Simulation summary

3C-SiC (space group F-43m), W on C's site, charge +4, W relaxed off the site, like an interstitial beside a vacancy, no free-carrier scattering by HSE06 (partly with r2SCAN force constants) + T-matrix and Boltzmann transport (remark: the same calculation in r2SCAN missed its lab check on dopants that give free carriers; the defect's scattering is probably a little low; may not be converged in the phonon mesh; rough, as it's largely extrapolated to long waves) -> lattice thermal conductivity at 300 K (1e21 defects/cm³) 28.3 W/(m K)